Computed values

Nd3NS3 (Pnma) by r2SCAN+rVV10 (remark: 4f moments left out) → magnetic moment per atom 0.00 Bohr magnetons per atom
Zn2AsN3 (Cmc21) by DFT (r2SCAN) → magnetic moment per atom 0.00 Bohr magnetons per atom
Co4Ga13 (C2/m) by DFT (r2SCAN) → magnetic moment per atom 0.00 Bohr magnetons per atom
Sc5Sb4S (R-3m) by r2SCAN+rVV10 → magnetic moment per atom 0.00 Bohr magnetons per atom
PtAuAsS2 (Cmc21) by DFT (r2SCAN) → magnetic moment per atom 0.00 Bohr magnetons per atom
MgHg4Te5 (I-4m2) by hybrid DFT (HSE06) → magnetic moment per atom 0.00 Bohr magnetons per atom
Zr4BN (R-3m) by DFT (r2SCAN) → magnetic moment per atom 0.00 Bohr magnetons per atom
Co8SbO4(PO4)3F4 (P1) by r2SCAN+U (remark: the magnetic order is undecided) → magnetic moment per atom 0.00 Bohr magnetons per atom
AgCdInS3 (I-42d) by r2SCAN+rVV10 → magnetic moment per atom 0.00 Bohr magnetons per atom
CaHf2Ir3 (P4/mmm) by DFT (r2SCAN) (remark: the magnetic order is undecided) → magnetic moment per atom 0.01 Bohr magnetons per atom
Pt3Bi4Te2 (P3) by r2SCAN+rVV10 → magnetic moment per atom 0.00 Bohr magnetons per atom
TlInS2-III by DFT (r2SCAN) → magnetic moment per atom 0.00 Bohr magnetons per atom